Calculated properties

MoCl4 adsorbed on Mo(321) precovered with 7.2 CO per nm² (1.11 nm² cell) was studied in optB88-vdW//rev-vdW-DF2 (remark: the same calculation in rev-vdW-DF2 missed its lab check on clean surfaces; the layer rearranges into a higher form than its reference, and a lower one may exist), where its adsorbate binding energy (negative = attractive) equals -3.80 eV. Within HSE06 on r2SCAN geometries, F-43m InSb containing 4.5×10²⁰ cm⁻³ of Si_In defects (3.12% of In sites) (neutral dopants in a periodic supercell, lattice constants fixed at the undoped r2SCAN+rVV10 values, without SOC) (remark: not checked against measurements) is found to have a rigid-band Fermi level above the CBM of the pristine host at the same electron density of 0.979 eV and a DOS at the Fermi level in the rigid-band approximation (undoped host, same electron density) of 2.5e+21 per eV per cm³. An ordered monolayer of the carboxylic acid C12H25NO2 (R-COOH → RCOO* + ½ H2, R = 11-aminoundecyl) on unmodified iridium (111) (molecular coverage 3.93 nm⁻², 1 per periodic cell) was studied in rev-vdW-DF2 (remark: this kind of calculation missed its lab check; such tilts were far too large), where its tail-group tilt (from surface normal) equals 46 degrees. Within HSE06 hybrid DFT, interstitial arsenic in ordered Mg0.75Cd0.25Te in P-43m, #215 (alloy with an ordered atomic arrangement) (remark: a lower state may be missing; the guest may have taken a host atom's site; spin-orbit coupling matters here, and is left out; the host's gap may be too narrow; this method missed its lab check) is found to have an E(+1/+3) - E_VBM of 0.42 eV and an E_CBM - E(+1/+3) of 2.33 eV. Zn on Ge's site in rutile GeO2 in P42/mnm (charge 0, spin 1, about Cs symmetry, nucleus: O with 2 Ge at 1.95 to 1.97 Å and 1 Zn at 2.09 Å, with the most spin) was studied in DD-PBE0 on HSE06 geometries, where its isotropic hyperfine parameter a for ¹⁷O equals -28.2 MHz, its ¹⁷O dipolar hyperfine coupling T (A∥ = a_iso + 2T) equals -62.3 MHz, its ¹⁷O quadrupole coupling constant equals -11.9 MHz and its N↑ − N↓ in the atom's Voronoi cell equals 0.855 electrons. The band of the O-H stretch of OH bonded to Al and Hf (one mode per cell) at the reacting site after the step Hf-O-H* + AlMe3 → Hf-O-AlMe2* + CH4 (earlier: HfCl4 binds at O-H and loses Cl as HCl, then H2O replaces the grafted group's Cl with OH, releasing HCl (three times)) on α-cristobalite SiO2(101) with 4.9 single silanols per nm² (1.6 nm² cell) was studied in r2SCAN+rVV10 (remark: not checked against measurements; the product may have lower forms), where its infrared band strength per cell for out-of-plane polarisation equals 26 km/mol. In–As oxidation by Br2(aq) in InAs modeled as the In(OH)2(H2O)-AsH2 cluster (3 more waters included explicitly, 1 mol dm⁻³ etchant, oxidation proceeds stepwise) was studied in ωB97M-V/C-PCM//B3LYP-D4 (remark: this method missed its lab check; rough, as its top isn't a saddle; the metal has fewer neighbors than in many solids, so may react far more easily than its film; the metal may hold too few waters; ωB97M-V's barriers on metals are below measured ones), where its largest free energy barrier at 25 °C measured from the reactants or any preceding minimum equals 1.2 kJ/mol and its log10 of the Eyring rate constant per bond (s⁻¹) at 25 °C and 1 M etchant equals 12.6. Within binary-encounter-Bethe (BEB) theory on G0W0 levels//ωB97X-D3(BJ), gaseous ZrCpF2 (name: (cyclopentadienyl)difluorozirconium) (remark: not checked against measurements) is found to have a peak total electron-impact ionisation cross-section of 18.2 Å² and a peak position of the electron-impact ionization cross section of 82 eV.